Simulation summary

Calculations on the gas-phase reaction Lu(NEtMe)3 → LuH(NEtMe)2 + MeN=CHMe with transition-state theory on CCSD(T)//PBE0-D3(BJ) (remark: not checked against measurements; the saddle lies below the separated products) yield a log10 of the high-pressure rate constant in s⁻¹ (200 °C) of 0.7, a log10 of the high-pressure rate constant in s⁻¹ (300 °C) of 4.2 and a log10 of the high-pressure rate constant in s⁻¹ (400 °C) of 6.7.
Calculations on a Cr_Si center in 4H-CSi (4H polytype, charge +1, spin 1/2, on the hexagonal site of Si, about C1 symmetry, nucleus: Si with 4 C at 1.87 to 1.91 Å, 3.1 Å from the atom with the most spin, the lower in isotropic coupling's size of 2 such) with r2SCAN on HSE06 geometries (remark: the isotropic part lacks core polarization) yield an isotropic ²⁹Si hyperfine coupling a of -13.6 MHz and an axial ²⁹Si hyperfine coupling b (A∥ = a + 2b) of -1.17 MHz.
Calculations on a surface Mo atom (bonded to H and 10 Mo, and to C of the adsorbate; level with the adsorbate-free surface's top heavy atom; one of 2 alike) beside intact adsorbed Pt(MeCp)Me3 on bare Mo(110) (coverage 0.89 per nm²) with PBEsol ΔSCF on r2SCAN+rVV10 geometries (remark: its lab check passed, but had no case like this; partly dissociated, with a bond stretched by over 18%) yield a core-level Mo 3d5/2 binding energy (from the Fermi level, calibrated to one measured line) of 227.60 eV and a core-level Mo 3d5/2 binding-energy shift (relative to the substrate's own line) of -0.30 eV.
With r2SCAN + a Boltzmann size-effect model, we obtain for L10 GaTi (J ⟂ [001] within the (110) surface plane, single crystal, Fuchs-Sondheimer-type diffuse surfaces with p = 0) (remark: not checked against measurements; its bulk resistivity comes from a calculation that missed its lab check) a square-wire resistivity at 295 K (5 nm wide) of 31.6 μΩ cm, a square-wire resistivity at 295 K (10 nm wide) of 21.2 μΩ cm and a square-wire resistivity at 295 K (20 nm wide) of 16.2 μΩ cm.
With r2SCAN on r2SCAN+rVV10 geometries, we obtain for a Si atom (bonded to H and 3 Cl, and to O of the surface) of intact adsorbed SiHCl3 on amorphous Al2O3 with 7.2 OH groups/nm² (surface coverage 0.90 nm⁻²) (remark: one small patch, and a learned potential made the glass; the surface is metastable, as it has a lower form; at best metastable, as a reacted form is lower; a bond of the surface opens) a Bader charge of Si (ground state) of 2.88 e, a Bader charge of Si (with the core hole, counting its charge) of 2.23 e and an adsorbate's gain of Bader electrons with the core hole (which overstates the charge transfer) of 0.23.
Calculations on SiCl4 adsorption on clean Ia-3 Y2O3(111) (molecularly adsorbed at 0.52 per nm²) with r2SCAN+rVV10 (remark: at best metastable, as a reacted form is lower in r2SCAN+rVV10) yield a deformation energy of the surface of 0.01 eV, a deformation energy of the adsorbate of 0.01 eV, an interaction energy of the deformed adsorbate and surface of -0.79 eV, a nonlocal dispersion term of the adsorption energy of -0.36 eV, a zero-point energy change on adsorption of 0.02 eV and a highest harmonic wavenumber of the adsorbate of 623 cm-1.
Calculations on gaseous B(OH)2 (name: dihydroxoboron) with r2SCAN-D4//ωB97X-D3(BJ) (remark: not checked against measurements) yield a vertical ionization energy of 8.57 eV, an adiabatic ionization energy of 6.92 eV, a vertical electron affinity of 0.04 eV, an adiabatic electron affinity of 0.27 eV and an anion vertical detachment energy of 0.55 eV.
Calculations on a random zinc-blende Zn0.75Cd0.25Se alloy with DFT (r2SCAN) yield a lattice constant a of 5.782 Å, a mean Cd-Se bond length of 2.630 Å and a mean Se-Zn bond length of 2.465 Å.
Calculations on a step-edge kink (close-packed B step with triangular microfacets) on the (111) facet of Cu (Fm-3m) (from the unreconstructed (9 11 5) vicinal surface, kink spacing 6.3 Å, terrace width 7.3 Å) with DFT (PBEsol) (remark: the same calculation in r2SCAN+rVV10 missed its lab check; not converged with the slab's thickness or the k-mesh) yield a kink formation energy of 153 meV, a mean distance between thermal kinks (estimated at 25 °C for independent kinks) of 50 nm, a mean distance between thermal kinks (estimated at 200 °C for independent kinks) of 5.7 nm and a mean distance between thermal kinks (estimated at 400 °C for independent kinks) of 2.0 nm.
With harmonic transition-state theory on RPBE//rev-vdW-DF2, we obtain for the AlH(CH3)2Cl* + RuCl3* → Ru(CH3)Cl3* + AlH(CH3)Cl* step on the (100) surface of RuAl with Al termination (remark: a bond is so stretched that an adsorbate may be little more than its pieces; the barrier may be too low, as DFT didn't follow the whole path; a lower minimum lies just before the saddle) a log10 of the forward rate constant in s⁻¹ (200 °C, per site at unit coverages) of 4.8, a log10 of the forward rate constant in s⁻¹ (300 °C, per site at unit coverages) of 6.1 and a log10 of the forward rate constant in s⁻¹ (400 °C, per site at unit coverages) of 7.0.
Calculations on the reaction Ru(tmm)(CO)3 → Ru(tmm)(CO)2* + CO (Ru(tmm)(CO)3 = tricarbonyl(trimethylenemethane)ruthenium) at a full inhibitor layer of acetic acid (bound by AcOH + NH2* → C2H3O2* + NH3; 4.3 per nm²), less one molecule per cell, on amorphous Si3N4 with 4.3 NH2 and 4.3 NH per nm² (1.16 nm² cell, gas at 10 Pa) with transition-state theory on HSE06-D3(BJ)//r2SCAN+rVV10 (remark: not checked against measurements; its edge-sharing tetrahedra may be unusually reactive; one patch of a glass that a learned potential made; the slab has a lower form; with estimated vibrations) yield a log10 of the net rate per site in s⁻¹, ignoring competing reactions (150 °C) of -14.3, a log10 of the net rate per site in s⁻¹, ignoring competing reactions (250 °C) of -11.6 and a log10 of the net rate per site in s⁻¹, ignoring competing reactions (350 °C) of -9.8.
With r2SCAN+rVV10, we obtain for the etch step (*O)Si(OH)3 + H2O(g) + NH3(g) → *OH + NH3(g) + Si(OH)4(g) (H2O breaking the last Si-O back bond, with NH3 as the proton's relay; once the site has reacted with 1 H2O) on α-quartz SiO2(0001) with 9.7 geminal silanols per nm² (1.44 nm² cell) a highest occupied level of the slab (before the step, relative to vacuum) of -7.94 eV and a lowest unoccupied level of the slab (before the step, relative to vacuum) of -1.64 eV.